| Crystal | System | Functional | Remark | Result |
|---|---|---|---|---|
| TMS-functionalized amorphous SiO2 with 2.1 O-TMS groups/nm² and 2.1 OH groups/nm² | etch step (*O)3Si(OSi(CH3)3) + HF(g) → (*O)3SiF + Si(CH3)3(OH)(g) (HF replacing OSi(CH3)3), Si site with initial Si-O bond lengths of 1.59, 1.61, 1.65 and 1.65 Å, cleavage of the 1.59 Å bond, 1.45 nm² surface cell | r2SCAN+rVV10 | one patch of a glass that a learned potential made; one site of one small amorphous model | zero-point vibrational energy (ZPVE) correction to the barrier height from the adsorbed state -0.07 eV; zero-point energy correction to the TS energy with respect to the isolated reactants 0.02 eV; zero-point contribution to the adsorption energy of the reactant 0.09 eV; zero-point energy correction to the reaction energy from separated reactants to separated products 0.02 eV |
| H/Si(111) surface, H-covered everywhere but the reaction site | reaction SiH2Cl2(g) → SiHCl2* + H* (dissociative adsorption) at two neighbouring top atoms (bare Si and bare Si), 1.15 nm² surface cell | r2SCAN+rVV10 | - | ZPE(TS) − ZPE(adsorbed state) -0.06 eV; ZPE correction to the transition state energy, referenced to the separated reactants -0.06 eV; ZPE contribution to the adsorption energy of the precursor state before reaction 0.00 eV; ZPE correction to the reaction energy, separated reactants → product 0.02 eV |
| H-covered AlN(0001) | reaction GaH(g) + H* → GaH2* (insertion in a surface bond) at a surface Al atom, H on three top atoms in four, 1.00 nm² cell | r2SCAN+rVV10 | - | ZPE(TS) − ZPE(adsorbed state) -0.05 eV; ZPE correction to the transition state energy, referenced to the separated reactants 0.08 eV; ZPE contribution to the adsorption energy of the precursor state before reaction 0.13 eV; ZPE correction to the reaction energy, separated reactants → product 0.13 eV |
| hydroxylated α-Al2O3(0001), with 15.3 bridging OH per nm² | reaction O-H* + O-Si(SiCl3)Cl2* → (O)2Si(SiCl3)Cl* + HCl (later ligand exchange; following O-H* + Si2Cl6 → O-Si(SiCl3)Cl2* + HCl; the grafted Si is bonded to one O and two OH of the surface; SiCl3 = trichlorosilyl), 1.37 nm² cell | r2SCAN+rVV10 | other bonds change too; the saddle covers only part of the step | ΔZPE‡ -0.08 eV |